Calculated properties

Au6CdZrSe6 [R3, #146] / GGA-PBEsol / shear modulus (Hill average) 8.35 GPa / Young's modulus (Hill average) 21.48 GPa / elastic constant C11 21.25 GPa / elastic constant C12 12.36 GPa / elastic constant C13 12.32 GPa
In6Se7 [P2_1/m, #11] / PET-OMAD-S (machine-learned potential) / lowest optical phonon at the zone centre (negative if imaginary) 20.60 cm⁻¹
ZrHfO4 [P-4m2, #115] / GGA-PBEsol / computed band gap 4.22 eV
InAlPAs [P3m1, #156], (0001) biaxial strain, ε_∥ = -2.4%, ε_⊥ = 0 / GFN1-xTB (tight binding) / energy relative to the unstrained cell 13.10 meV/atom / mean in-plane stress, positive in tension -3.953 GPa